Relaxed structures from a DFT study of these cases:
- an O vacancy with added Cl near the interface of amorphous HfO2 on amorphous SiO2
- an O vacancy near the interface of amorphous HfO2 on amorphous SiO2

They can include metastable forms and reference structures, such as a clean host or a free molecule. Learned potentials proposed many of the starting structures, and made any amorphous part.

A periodic cell (ClHf40O149Si35, charge -3), relaxed in r2SCAN:
225
Lattice="11 0 0 0 11 0 0 0 24.3671" pbc="T T T"
O 6.987 3.649 0.039
Si 7.971 2.357 0.17
Hf 3.322 10.807 0.164
Hf 8.104 7.263 0.341
O 1.356 3.152 0.498
O 0.781 8.771 0.552
O 6.973 1.256 0.883
Hf 4.315 7.64 0.853
O 9.342 2.709 1.002
Hf 10.666 4.532 1.048
O 8.85 5.408 0.987
O 1.613 0.315 1.14
O 6.206 8.066 1.159
O 9.067 8.861 1.309
Hf 7.244 10.119 1.41
Hf 10.758 10.452 1.393
O 3.93 0.956 1.825
O 3.443 9.304 1.856
O 8.947 0.209 1.994
Hf 2.132 2.05 2.131
O 0.637 5.88 2.221
O 3.462 6.726 2.432
O 4.184 3.431 2.495
Hf 5.666 2.018 2.667
O 0.125 1.35 2.844
O 7.376 3.085 2.873
Hf 8.003 5.268 2.943
O 5.8 10.822 2.906
O 0.176 9.147 2.96
Hf 9.174 1.955 3.101
O 9.776 4.193 3.163
Hf 1.6 7.65 3.172
O 7.494 9.138 3.223
Hf 9.252 8.239 3.284
O 1.413 3.435 3.387
Hf 3.737 10.466 3.483
Hf 4.076 5.133 3.624
O 6.051 5.494 3.61
O 2.503 0.982 3.954
Hf 0.339 5.017 4.288
O 8.13 0.643 4.361
O 8.328 6.631 4.449
O 10.906 7.133 4.372
O 2.783 8.746 4.427
O 2.178 5.983 4.52
O 5.335 1.709 4.595
Hf 6.68 10.077 4.804
Hf 1.099 1.997 5.05
O 9.991 2.35 5.126
O 3.857 3.868 5.239
O 4.68 10.189 5.227
O 9.113 9.117 5.31
O 6.135 8.172 5.425
O 4.481 6.285 5.504
O 0.25 0.187 5.718
O 7.524 4.362 5.722
Hf 6.59 6.164 5.679
O 1.253 3.9 5.776
O 10.132 5.312 5.976
Hf 9.168 0.299 6.06
Hf 4.173 8.344 6.106
Hf 9.773 7.369 6.151
Hf 4.429 2.191 6.291
Hf 2.751 5.181 6.477
Hf 9.103 3.622 6.583
O 2.416 1.622 6.656
O 7.244 10.666 6.672
O 8.039 6.835 7.08
O 0.381 8.218 7.069
O 8.405 1.814 7.158
Hf 0.814 10.273 7.358
O 3.268 6.956 7.482
O 2.691 9.57 7.458
O 4.838 0.562 7.575
O 5.881 2.842 7.577
O 3.435 3.762 7.805
O 1.191 5.666 7.833
O 9.761 10.346 7.816
O 5.09 8.675 7.906
O 0.139 3.132 8.002
O 5.815 5.786 8.053
Hf 6.77 0.966 8.194
O 8.861 4.27 8.505
Hf 2.045 2.364 8.637
Hf 1.671 7.557 8.575
O 0.715 0.665 8.785
Hf 7.76 6.011 8.918
Hf 4.108 10.226 8.965
Hf 10.9 4.699 9.135
Hf 5.054 3.891 9.212
O 9.784 6.586 9.206
Hf 4.854 7.226 9.345
O 3.078 0.899 9.531
O 6.242 10.385 9.502
O 8.421 1.166 9.646
O 0.441 9.032 9.622
O 3.191 8.392 9.716
O 6.893 7.534 9.84
Hf 10.072 10.896 9.799
O 5.921 2.162 10.062
O 3.817 5.651 10.124
O 6.851 4.584 10.16
O 1.092 6.362 10.244
O 1.409 3.665 10.303
Hf 7.991 2.944 10.563
O 9.095 9.252 10.692
Hf 10.45 7.645 10.793
O 9.849 3.768 10.885
Hf 7.074 9.308 10.941
Hf 4.118 1.678 11.217
O 4.196 10.582 11.181
O 10.655 0.978 11.351
O 5.127 8.269 11.364
Hf 2.365 5.605 11.725
O 8.948 6.59 11.731
Hf 0.328 2.737 11.779
Si 4.264 9.361 12.213
O 7.336 10.811 12.19
O 2.264 1.702 12.329
Cl 4.212 3.942 12.256
O 7.773 2.418 12.403
O 0.69 7.192 12.461
O 5.361 1.446 12.829
O 1.051 4.445 12.923
O 2.806 9.108 12.868
Si 6.92 1.153 12.989
O 7.295 8.15 12.979
Si 8.433 6.977 13.179
O 3.355 6.406 13.307
O 5.229 9.686 13.504
Si 1.776 1.473 13.868
O 0.419 2.399 13.919
Si 0.214 7.244 14.02
O 9.638 7.667 14.017
O 7.753 5.808 14.054
O 1.395 10.936 14.14
Si 6.289 8.691 14.18
Si 2.105 9.498 14.278
O 9.602 4.046 14.424
Si 0.259 4.227 14.476
O 7.405 0.966 14.551
Si 4.298 6.285 14.603
O 5.49 7.398 14.693
O 1.002 8.441 14.746
O 4.984 4.817 14.788
O 0.418 5.868 14.788
O 2.857 1.978 14.939
Si 8.397 4.823 15.172
O 7.264 9.42 15.248
O 3.212 9.545 15.442
Si 7.806 10.915 15.678
O 7.192 3.938 15.832
O 0.68 3.808 16.011
O 3.49 6.489 16.01
O 9.383 0.012 16.103
Si 5.582 4.003 16.052
O 5.013 2.495 16.241
Si 3.495 1.978 16.422
O 9.016 5.707 16.382
O 0.498 1.334 16.979
Si 3.494 9.965 16.959
O 7.103 0.257 17.093
O 3.308 0.549 17.125
O 5.041 9.746 17.247
Si 1.012 2.874 17.259
Si 10.098 0.632 17.429
O 2.625 2.938 17.398
O 5.01 4.781 17.379
Si 4.217 6.204 17.431
O 5.394 7.266 17.705
Si 9.036 5.791 17.985
O 2.615 9.086 17.981
Si 6.266 10.323 18.084
O 9.253 1.811 18.179
O 7.751 6.538 18.532
O 10.332 6.599 18.497
O 8.91 4.327 18.627
O 3.108 6.481 18.577
O 7.063 9.02 18.623
O 10.314 10.496 18.565
O 0.328 3.328 18.663
Si 6.538 7.502 18.806
Si 9.774 3.064 19.078
Si 2.663 7.954 19.146
O 5.881 0.22 19.363
O 1.21 7.844 19.772
Si 10.708 7.295 19.913
Si 9.809 10.2 20.091
O 9.785 8.592 20.246
O 5.982 7.158 20.277
O 3.721 8.452 20.277
O 8.332 10.797 20.332
Si 6.894 0.479 20.601
O 9.566 2.827 20.665
O 7.075 2.068 20.763
O 10.54 6.198 21.087
O 10.798 10.923 21.144
Si 4.72 7.56 21.21
Si 8.239 2.824 21.61
O 3.867 6.273 21.668
O 6.212 10.845 21.9
O 7.753 4.315 21.976
O 5.352 8.427 22.42
O 0.935 1.869 22.533
Si 0.359 0.336 22.613
O 5.197 4.273 22.645
O 1.052 7.529 22.608
O 2.611 4.067 22.689
Si 10.731 6.53 22.689
Si 3.842 5.137 22.853
O 1.652 10.282 22.87
O 8.444 2.003 22.998
Si 6.143 9.709 23.034
Si 6.68 4.665 23.169
O 9.48 7.31 23.269
Si 2.039 2.717 23.402
Si 1.555 8.724 23.538
O 0.023 5.224 23.592
O 6.757 6.18 23.621
O 3.217 1.656 23.718
O 7.537 9.378 23.745
O 10.386 0.053 23.834
O 3.159 8.687 23.82
O 3.854 5.943 24.238
O 5.292 10.316 24.288

A periodic cell (ClHf40O149Si35, charge +1), relaxed in r2SCAN:
225
Lattice="11 0 0 0 11 0 0 0 24.3671" pbc="T T T"
O 7.05 3.638 0.117
Hf 8.036 7.354 0.119
Si 8.044 2.336 0.166
Hf 3.246 10.719 0.263
O 0.76 8.603 0.48
O 1.161 3.272 0.573
O 7.09 1.193 0.9
Hf 4.341 7.588 0.914
O 9.361 2.788 1.04
Hf 10.611 4.679 1.129
Hf 10.788 10.212 1.246
O 1.53 0.236 1.337
O 8.731 5.74 1.301
O 6.26 8.048 1.262
O 9.056 8.659 1.451
Hf 7.345 10.073 1.525
O 3.956 0.84 1.866
O 3.4 9.25 1.91
O 9.15 0.165 2.012
Hf 2.249 2.138 2.056
O 4.228 3.298 2.348
O 0.579 5.989 2.334
O 3.422 6.704 2.481
Hf 5.708 1.905 2.552
O 7.436 2.93 2.898
O 5.867 10.784 2.884
O 0.324 1.767 3.048
Hf 7.824 4.919 2.978
O 0.245 9.118 3
Hf 9.335 1.931 3.1
O 9.822 4.185 3.199
O 1.878 3.759 3.325
Hf 1.701 7.672 3.28
O 5.877 5.443 3.411
O 7.685 9.274 3.392
Hf 3.828 4.926 3.513
Hf 9.415 8.295 3.548
Hf 3.723 10.487 3.52
O 2.629 1.111 3.958
O 8.249 6.659 3.998
Hf 0.366 5.097 4.337
O 8.301 0.647 4.413
O 5.496 1.706 4.534
O 2.795 8.829 4.52
O 2.224 6.062 4.628
O 10.952 7.154 4.592
Hf 6.718 10.257 4.847
Hf 1.166 2.087 5.007
O 10.012 2.428 5.2
O 7.541 4.452 5.22
O 4.721 10.308 5.225
O 3.979 3.962 5.304
Hf 6.56 6.356 5.308
O 6.177 8.325 5.352
O 9.323 8.983 5.507
O 0.352 0.269 5.676
O 4.565 6.394 5.661
O 1.324 3.968 5.77
O 10.114 5.33 6.021
Hf 9.296 0.446 6.152
Hf 4.541 2.208 6.181
Hf 4.21 8.471 6.172
Hf 8.911 3.721 6.417
Hf 9.89 7.319 6.536
O 2.547 1.721 6.583
Hf 2.847 5.279 6.564
O 7.407 10.684 6.732
O 7.853 6.67 6.931
O 8.449 1.907 7.214
O 0.592 8.203 7.247
O 2.952 9.908 7.181
Hf 1.009 10.194 7.193
O 4.992 0.689 7.509
O 6.055 2.938 7.469
O 3.236 7.099 7.58
O 10.002 10.475 7.843
O 1.236 5.619 7.894
O 0.136 2.961 7.95
O 3.486 3.816 7.956
O 5.129 8.829 7.953
Hf 6.879 0.97 8.239
O 8.896 4.41 8.321
Hf 1.963 2.311 8.489
O 5.574 5.765 8.465
O 1.219 0.409 8.804
Hf 7.669 6.087 8.899
O 9.651 6.857 8.878
Hf 1.702 7.424 8.93
Hf 4.06 10.493 8.895
Hf 10.841 4.602 9.018
Hf 5.27 3.827 9.068
Hf 4.746 7.463 9.383
O 3.566 1.559 9.574
O 3.1 8.836 9.552
O 6.115 10.509 9.583
O 8.52 1.061 9.686
O 6.834 7.655 9.803
O 0.425 8.927 9.841
Hf 10.259 10.778 9.829
O 7.04 4.496 10.05
O 6.067 2.181 10.083
O 1.452 3.52 10.158
O 0.628 6.155 10.316
O 3.121 6.455 10.271
Hf 8.078 2.826 10.621
O 9.025 9.314 10.671
O 9.908 3.727 10.77
Hf 10.216 7.598 10.763
Hf 7.015 9.393 10.969
O 10.856 0.984 11.255
O 5.012 8.415 11.317
O 3.995 10.725 11.334
Hf 4.217 1.694 11.527
Cl 4.289 4.231 11.528
O 8.715 6.51 11.598
Hf 0.424 2.773 11.723
Hf 2.083 5.9 11.921
O 7.282 10.856 12.248
Si 4.154 9.414 12.272
O 2.393 1.874 12.45
O 7.914 2.415 12.485
O 0.585 7.268 12.465
O 0.945 4.485 12.911
O 7.146 8.117 12.908
O 2.733 9.018 12.924
O 5.484 1.604 12.997
Si 7.048 1.191 13.118
Si 8.256 6.908 13.084
O 3.278 6.338 13.429
O 5.158 9.698 13.536
Si 1.753 1.505 13.94
O 0.406 2.424 13.897
O 9.482 7.648 13.852
O 7.654 5.728 13.977
Si 0.053 7.294 14.038
O 1.367 10.954 14.022
Si 6.221 8.672 14.191
Si 2.002 9.502 14.31
O 9.546 4.039 14.477
Si 0.184 4.239 14.5
O 7.526 0.955 14.636
Si 4.265 6.228 14.695
O 5.443 7.365 14.696
O 0.816 8.513 14.742
O 4.896 4.723 14.774
O 0.3 5.908 14.762
O 2.833 1.898 15.034
Si 8.306 4.816 15.167
O 7.266 9.385 15.194
O 3.076 9.55 15.495
Si 7.863 10.829 15.722
O 7.136 3.881 15.79
O 0.714 3.843 15.995
Si 5.537 3.927 16.055
O 3.498 6.454 16.107
O 9.438 10.887 16.127
O 5.001 2.413 16.271
O 8.831 5.793 16.351
Si 3.487 1.916 16.519
O 0.496 1.347 16.916
Si 3.485 9.916 17.009
O 7.139 0.167 17.114
O 3.308 0.495 17.238
Si 1.01 2.88 17.248
O 5.054 9.685 17.191
Si 10.149 0.581 17.424
O 2.617 2.921 17.436
O 5.013 4.709 17.39
Si 4.249 6.138 17.513
O 5.449 7.18 17.756
Si 8.985 5.756 17.958
O 2.672 9.007 18.049
Si 6.266 10.24 18.08
O 9.267 1.722 18.185
O 10.326 6.525 18.427
O 8.884 4.241 18.47
O 0.307 3.312 18.642
O 7.074 8.955 18.639
O 10.418 10.46 18.562
O 3.177 6.413 18.689
O 7.784 6.466 18.713
Si 6.561 7.444 18.881
Si 9.752 3.024 19.026
Si 2.682 7.883 19.216
O 5.894 0.136 19.368
Si 10.69 7.23 19.838
O 1.2 7.749 19.756
Si 9.86 10.149 20.058
O 9.796 8.541 20.198
O 8.392 10.767 20.325
O 5.971 7.157 20.354
O 3.668 8.399 20.412
Si 6.932 0.41 20.579
O 9.542 2.852 20.628
O 7.078 1.999 20.78
O 10.491 6.143 21.037
O 10.872 10.845 21.129
Si 4.718 7.525 21.295
Si 8.236 2.788 21.586
O 3.903 6.223 21.791
O 6.272 10.784 21.904
O 7.694 4.255 21.991
O 1.03 7.497 22.525
O 5.372 8.374 22.527
Si 0.384 0.286 22.588
O 0.933 1.831 22.595
Si 10.664 6.561 22.6
O 2.547 4.071 22.8
O 5.149 4.155 22.782
O 1.699 10.255 22.943
O 8.503 2.005 23.002
Si 3.83 5.085 22.954
O 9.405 7.415 23.103
Si 6.107 9.719 23.071
Si 6.649 4.579 23.196
Si 1.898 2.77 23.521
Si 1.588 8.633 23.486
O 6.748 6.112 23.618
O 10.832 5.343 23.66
O 7.506 9.384 23.834
O 10.381 10.949 23.781
O 3.16 8.592 23.875
O 3.009 1.765 24.156
O 5.206 10.337 24.275
O 3.884 5.877 24.358

A periodic cell (ClHf40O149Si35, charge +2, net moment 1 μB), relaxed in r2SCAN:
225
Lattice="11 0 0 0 11 0 0 0 24.3671" pbc="T T T"
O 3.869 5.873 -0.002
O 7.023 3.639 0.116
Hf 8.016 7.354 0.101
Si 8.016 2.336 0.153
Hf 3.235 10.713 0.243
O 0.73 8.604 0.47
O 1.154 3.274 0.612
O 7.062 1.199 0.9
Hf 4.32 7.58 0.912
O 9.334 2.789 1.035
Hf 10.57 4.669 1.105
Hf 10.768 10.213 1.239
O 1.526 0.222 1.32
O 8.712 5.742 1.313
O 6.236 8.044 1.262
O 9.037 8.654 1.443
Hf 7.311 10.068 1.508
O 3.932 0.837 1.868
O 3.377 9.236 1.911
O 9.112 0.147 2.001
Hf 2.208 2.09 2.064
O 4.148 3.307 2.392
O 0.581 5.929 2.353
Hf 5.668 1.914 2.538
O 3.404 6.692 2.501
O 7.4 2.932 2.9
O 5.846 10.793 2.883
O 0.28 1.685 3.02
Hf 7.814 4.911 2.986
O 0.238 9.101 2.991
Hf 9.299 1.91 3.084
O 9.792 4.167 3.199
Hf 1.691 7.666 3.301
O 5.866 5.439 3.446
O 7.655 9.262 3.38
O 1.781 3.649 3.522
Hf 9.391 8.297 3.52
Hf 3.72 10.461 3.508
Hf 3.86 4.95 3.557
O 2.572 1.034 3.936
O 8.239 6.658 4.013
Hf 0.322 5.084 4.315
O 8.278 0.639 4.41
O 5.455 1.718 4.519
O 2.796 8.801 4.535
O 10.937 7.146 4.571
O 2.204 6.011 4.667
Hf 6.702 10.255 4.834
Hf 1.132 1.997 4.991
O 10.022 2.401 5.17
O 7.561 4.453 5.241
O 4.708 10.313 5.231
O 3.975 3.978 5.346
Hf 6.584 6.362 5.341
O 6.18 8.328 5.371
O 9.322 8.995 5.485
O 0.346 0.199 5.682
O 4.565 6.414 5.659
O 1.325 3.924 5.838
O 10.137 5.318 6.02
Hf 9.287 0.376 6.138
Hf 4.553 2.208 6.191
Hf 4.221 8.497 6.191
Hf 8.938 3.686 6.422
O 2.56 1.708 6.548
Hf 9.906 7.326 6.505
Hf 2.915 5.33 6.607
O 7.388 10.674 6.723
O 7.888 6.691 6.94
O 8.495 1.868 7.208
O 0.604 8.181 7.236
O 2.941 9.92 7.23
Hf 0.99 10.174 7.239
O 5.004 0.698 7.522
O 6.093 2.935 7.468
O 3.281 7.119 7.613
O 0.212 3.108 7.692
O 9.96 10.415 7.848
O 1.282 5.642 7.891
O 3.513 3.811 7.964
O 5.153 8.836 7.968
Hf 6.901 0.967 8.234
O 8.91 4.384 8.317
O 5.602 5.772 8.441
Hf 1.989 2.305 8.456
O 1.088 0.496 8.786
Hf 7.697 6.089 8.908
O 9.695 6.798 8.892
Hf 4.116 10.484 8.926
Hf 10.852 4.657 9.002
Hf 1.728 7.441 8.951
Hf 5.304 3.837 9.061
Hf 4.772 7.462 9.397
O 3.528 1.515 9.559
O 3.124 8.846 9.576
O 6.162 10.511 9.587
O 8.529 1.084 9.684
O 6.859 7.651 9.806
O 0.436 8.937 9.81
Hf 10.232 10.798 9.837
O 6.056 2.187 10.089
O 1.38 3.472 10.056
O 7.052 4.508 10.057
O 0.657 6.157 10.319
O 3.138 6.471 10.287
Hf 8.081 2.839 10.639
O 9.913 3.736 10.741
O 9.04 9.307 10.684
Hf 10.239 7.604 10.774
Hf 7.034 9.389 10.998
O 10.818 0.987 11.286
O 5.037 8.413 11.321
O 4.039 10.723 11.33
Hf 4.234 1.696 11.519
Cl 4.256 4.226 11.486
O 8.738 6.521 11.6
Hf 0.425 2.773 11.708
Hf 2.106 5.955 11.963
O 7.299 10.873 12.246
Si 4.177 9.413 12.278
O 2.397 1.881 12.419
O 7.913 2.431 12.498
O 0.587 7.303 12.464
O 0.971 4.497 12.871
O 7.164 8.12 12.916
O 2.749 9.022 12.914
O 5.486 1.609 12.994
Si 7.052 1.2 13.131
Si 8.268 6.904 13.09
O 3.325 6.355 13.439
O 5.182 9.696 13.538
Si 1.774 1.518 13.924
O 0.429 2.446 13.878
O 9.488 7.636 13.872
O 7.658 5.718 13.965
Si 0.063 7.308 14.048
O 1.387 10.967 14.001
Si 6.244 8.677 14.209
Si 2.016 9.516 14.303
O 9.569 4.061 14.45
Si 0.208 4.244 14.488
O 7.522 0.961 14.648
O 0.355 5.914 14.736
Si 4.302 6.23 14.716
O 5.475 7.37 14.723
O 0.825 8.533 14.737
O 4.926 4.726 14.779
O 2.856 1.911 15.013
Si 8.322 4.815 15.159
O 7.293 9.393 15.198
O 3.094 9.554 15.481
Si 7.88 10.839 15.734
O 7.161 3.876 15.791
O 0.72 3.847 15.987
Si 5.561 3.926 16.063
O 3.51 6.447 16.112
O 9.456 10.907 16.121
O 5.017 2.414 16.27
O 8.851 5.798 16.335
Si 3.5 1.921 16.509
O 0.511 1.356 16.918
Si 3.497 9.918 16.999
O 7.164 0.163 17.132
O 3.311 0.499 17.22
Si 1.022 2.89 17.246
O 5.069 9.697 17.174
Si 10.161 0.593 17.426
O 2.63 2.931 17.42
O 5.036 4.713 17.395
Si 4.248 6.13 17.525
O 5.426 7.193 17.782
Si 8.99 5.768 17.947
O 2.686 9 18.033
Si 6.27 10.241 18.084
O 9.28 1.735 18.185
O 10.322 6.553 18.415
O 8.9 4.255 18.462
O 0.32 3.324 18.641
O 10.416 10.468 18.564
O 3.159 6.399 18.688
O 7.774 6.466 18.69
O 7.066 8.955 18.658
Si 6.557 7.442 18.893
Si 9.764 3.039 19.024
Si 2.682 7.88 19.204
O 5.883 0.138 19.367
Si 10.69 7.246 19.829
O 1.2 7.766 19.753
Si 9.852 10.161 20.058
O 9.796 8.553 20.208
O 8.382 10.774 20.329
O 5.98 7.142 20.371
O 3.674 8.393 20.397
Si 6.922 0.417 20.576
O 9.538 2.867 20.627
O 7.069 2.007 20.773
O 10.487 6.148 21.021
O 10.86 10.864 21.132
Si 4.713 7.52 21.29
Si 8.227 2.796 21.575
O 3.887 6.229 21.799
O 6.26 10.798 21.908
O 7.681 4.26 21.992
O 1.022 7.489 22.526
O 5.352 8.379 22.528
Si 0.368 0.296 22.591
O 0.911 1.843 22.623
Si 10.654 6.555 22.584
O 2.523 4.079 22.821
O 5.127 4.154 22.78
O 1.684 10.26 22.945
O 8.485 2.009 22.997
Si 3.812 5.088 22.955
O 9.394 7.4 23.102
Si 6.092 9.721 23.062
Si 6.628 4.578 23.188
Si 1.884 2.778 23.541
Si 1.567 8.634 23.48
O 10.815 5.332 23.648
O 6.726 6.109 23.62
O 7.49 9.377 23.828
O 10.366 10.956 23.786
O 3.14 8.595 23.879
O 2.993 1.768 24.173
O 5.203 10.334 24.285

A periodic cell (ClHf40O149Si35, charge +3), relaxed in r2SCAN:
225
Lattice="11 0 0 0 11 0 0 0 24.3671" pbc="T T T"
Hf 7.944 7.381 0.06
Si 7.88 2.348 0.182
O 6.927 3.682 0.182
Hf 3.16 10.776 0.206
O 0.566 8.683 0.429
O 1.086 3.277 0.616
Hf 4.236 7.637 0.868
O 6.927 1.226 0.955
O 9.234 2.786 1.018
Hf 10.503 4.666 1.064
O 1.482 0.257 1.277
O 8.664 5.78 1.291
O 6.153 8.069 1.259
Hf 10.691 10.309 1.257
O 8.924 8.681 1.419
Hf 7.18 10.061 1.499
O 3.865 0.865 1.86
O 3.235 9.226 1.943
O 8.977 0.146 1.995
Hf 2.131 2.098 2.061
O 0.55 5.901 2.313
O 4.085 3.344 2.459
O 3.364 6.709 2.481
Hf 5.589 1.936 2.598
O 7.314 2.979 2.924
Hf 7.779 4.951 2.944
O 5.725 10.786 2.917
O 0.167 1.576 2.97
O 0.177 9.124 2.955
Hf 9.206 1.911 3.06
O 9.728 4.165 3.15
Hf 1.646 7.7 3.26
O 5.879 5.512 3.44
O 7.543 9.273 3.382
Hf 9.301 8.336 3.455
Hf 3.659 10.449 3.5
O 1.589 3.533 3.577
Hf 3.926 5.048 3.574
O 2.49 0.995 3.905
O 8.222 6.666 4.045
Hf 0.289 5.05 4.235
O 8.18 0.669 4.4
O 10.916 7.159 4.473
O 5.441 1.68 4.595
O 2.166 5.928 4.648
O 2.747 8.761 4.572
Hf 1.071 1.956 4.948
Hf 6.613 10.295 4.851
O 9.96 2.434 5.138
O 3.906 3.908 5.307
O 7.472 4.465 5.284
O 4.6 10.309 5.289
Hf 6.617 6.359 5.422
O 6.148 8.338 5.437
O 9.261 9.038 5.409
O 4.532 6.385 5.507
O 0.222 0.197 5.598
O 10.106 5.303 5.896
O 1.23 3.822 6.04
Hf 9.175 0.396 6.136
Hf 4.218 8.47 6.168
Hf 4.55 2.215 6.267
Hf 9.956 7.368 6.326
Hf 8.903 3.711 6.375
O 2.496 1.554 6.543
Hf 2.96 5.312 6.54
O 7.288 10.765 6.726
O 8.052 6.766 6.915
O 0.545 8.363 7.061
O 8.483 1.922 7.237
O 0.508 3.379 7.245
Hf 0.911 10.362 7.227
O 6.021 2.952 7.526
O 1.242 5.867 7.596
O 3.447 7.033 7.582
O 2.774 9.662 7.585
O 4.894 0.686 7.677
O 9.925 10.482 7.841
O 3.539 3.781 7.914
O 5.158 8.863 7.964
O 5.91 5.778 8.142
Hf 6.856 1.083 8.319
O 9.121 4.391 8.292
Hf 2.157 2.247 8.466
Hf 1.801 7.736 8.588
O 0.927 0.695 8.745
Hf 0.031 4.891 8.861
Hf 7.898 6.104 8.869
O 9.903 6.782 8.937
Hf 4.227 10.361 9.069
Hf 5.301 4.072 9.194
Hf 4.981 7.36 9.338
O 6.289 10.488 9.61
O 8.562 1.192 9.716
O 3.467 1.447 9.702
O 1.192 3.442 9.741
O 7.024 7.648 9.742
O 0.551 9.109 9.673
O 3.274 8.464 9.809
Hf 10.242 10.93 9.865
O 6.095 2.267 10.04
O 7.133 4.609 10.046
O 3.956 5.738 10.004
O 1.128 6.393 10.055
Hf 8.132 2.93 10.693
Hf 10.523 7.673 10.737
O 9.218 9.316 10.719
O 9.931 3.91 10.876
Hf 7.192 9.338 11.016
O 10.924 1.125 11.273
O 5.219 8.341 11.329
O 4.215 10.642 11.285
O 8.97 6.593 11.528
Hf 4.264 1.664 11.622
Hf 0.504 2.971 11.636
Hf 2.628 6.019 11.635
Cl 4.756 4.056 11.888
O 1.763 4.452 12.12
O 0.815 7.155 12.339
Si 4.323 9.348 12.282
O 7.446 10.82 12.263
O 2.45 1.769 12.506
O 7.87 2.423 12.516
O 7.386 8.064 12.945
O 2.829 9.167 12.875
Si 8.483 6.827 13.046
O 5.517 1.381 13.062
Si 7.113 1.126 13.154
O 3.591 6.551 13.302
O 5.32 9.561 13.556
O 0.59 2.729 13.918
O 7.835 5.598 13.855
Si 0.323 7.053 13.906
O 9.744 7.402 13.886
Si 1.782 1.511 13.981
O 1.288 10.967 14.078
Si 6.431 8.593 14.228
Si 2.042 9.514 14.275
O 0.539 5.52 14.434
O 1.053 8.285 14.647
O 7.612 0.936 14.668
Si 4.398 6.295 14.668
O 9.487 3.861 14.797
O 4.856 4.733 14.779
O 5.713 7.276 14.793
Si 0.08 4.025 14.916
O 2.765 1.896 15.156
Si 8.258 4.827 15.237
O 7.454 9.357 15.205
O 3.106 9.648 15.455
Si 7.969 10.817 15.758
O 7.057 3.982 15.884
O 3.539 6.581 16.021
Si 5.455 3.968 16.091
O 9.537 10.946 16.155
O 4.984 2.437 16.292
O 8.806 5.88 16.341
O 0.59 3.806 16.403
Si 3.499 1.904 16.611
Si 3.541 9.911 16.981
O 0.571 1.27 17.143
O 5.115 9.638 17.089
O 7.224 0.101 17.152
O 3.4 0.476 17.307
O 4.863 4.746 17.39
Si 10.15 0.564 17.533
Si 4.128 6.187 17.491
Si 1.057 2.776 17.576
O 2.661 2.877 17.596
O 5.302 7.195 17.906
Si 8.949 5.799 17.961
O 2.688 9.014 17.995
Si 6.294 10.157 18.049
O 9.278 1.736 18.257
O 9.084 4.274 18.415
O 10.196 6.709 18.421
O 2.965 6.418 18.59
O 7.093 8.866 18.619
O 10.273 10.393 18.635
O 7.632 6.297 18.705
Si 6.511 7.39 18.936
O 0.371 3.152 18.984
Si 9.751 3.02 19.137
Si 2.602 7.907 19.172
O 5.821 0.035 19.321
O 1.117 7.884 19.735
Si 10.626 7.314 19.855
Si 9.72 10.158 20.141
O 3.626 8.358 20.363
O 9.707 8.559 20.355
O 8.245 10.749 20.41
O 5.988 7.2 20.452
Si 6.771 0.38 20.58
O 9.353 2.885 20.697
O 6.89 1.976 20.768
O 10.48 6.15 20.993
O 10.723 10.937 21.157
Si 4.65 7.512 21.292
Si 8.02 2.779 21.599
O 3.837 6.196 21.748
O 6.053 10.772 21.895
O 7.495 4.248 22.016
O 0.956 7.518 22.528
Si 0.26 0.365 22.601
O 0.816 1.903 22.61
Si 10.609 6.554 22.561
O 5.205 8.356 22.59
O 2.403 4.126 22.807
O 4.992 4.146 22.882
O 1.572 10.321 22.923
O 8.267 1.985 23.017
Si 3.698 5.116 22.951
O 9.319 7.361 23.072
Si 5.977 9.706 23.069
Si 6.495 4.592 23.246
Si 1.804 2.812 23.524
Si 1.444 8.703 23.47
O 10.769 5.326 23.619
O 6.61 6.128 23.655
O 10.273 0.061 23.817
O 7.403 9.385 23.787
O 3.013 8.682 23.891
O 2.935 1.804 24.126
O 3.721 5.956 24.33
O 5.139 10.3 24.346
